DFT results

With GGA-PBEsol, we obtain for V2Rh3 in Immm, orthorhombic (at p = 12 GPa) (remark: without LO-TO splitting) a highest Γ-point phonon frequency of 280 cm^-1. Calculations on Si5C4Ge in I-4m2, tetragonal with r2SCAN meta-GGA (remark: without LO-TO splitting) yield a highest Γ-point phonon frequency of 831 cm^-1. Calculations on InCu3O2 in R-3m (at 5 GPa) with HSE12s+SOC yield an electronic DOS in a window of about ±0.2 eV centered on the Fermi energy of 0.061 states/eV per atom. Calculations on Sc2InAlN4 in R-3m, rhombohedral with HSE06 hybrid DFT yield a calculated direct gap Eg,dir of 3.352 eV. With PET-OMAD-S (machine-learned potential), we obtain for Sc2HfInC in P4/mmm, tetragonal a C44 of 76.03 GPa, a ν (Hill average) of 0.198, a polycrystalline P-wave velocity of 5.569 km s⁻¹, a speed of sound (shear waves, polycrystal) of 3.417 km s⁻¹ and an elastic-constant Debye temperature TD of 428.2 K. Calculations on ZnIr2S4 in Fd-3m, cubic with GGA-PBEsol (remark: doubtful) yield a static k value of 13.6. Calculations on Ba3Y in P-6m2, hexagonal with vdW-DF3-opt1 yield an electronic DOS in a window of about ±0.2 eV centered on the Fermi energy of 1.580 states/eV per atom. Calculations on LaNiBi in F-43m, cubic with HSE06 hybrid DFT yield a calculated direct gap Eg,dir of 1.397 eV and a harmonic average of the effective mass of holes over crystal directions of 0.172 m_0.